{"compound": "half-Heusler titanium cobalt antimonide", "system": "uniaxial strain ε = -1% along [110]", "method": "r2SCAN", "cell volume per atom [Å3/atom]": 16.6}